{"compound": "Ba3LaY3O9", "space_group": "R3, rhombohedral", "method": "mBEEF", "remark": "doubtful: it includes the strain energy of another functional's geometry", "formation energy referenced to the R3 phases of Ba3Y4O9 and Ba3La4O9 [meV/atom]": 2.193}